Simulation summary

When As on Ga's site with added H near the interface of Al2O3 on cation-terminated In0.5Ga0.5As(001) (9.3 Å into In0.5Ga0.5As from its cation-terminated (001) underside, which forms interface 2 with Al2O3) is calculated with HSE (remark: one site in one model; one charge is only metastable; this method missed its lab check), the Et − Ev (0/-1), In0.5Ga0.5As is 0.66 eV.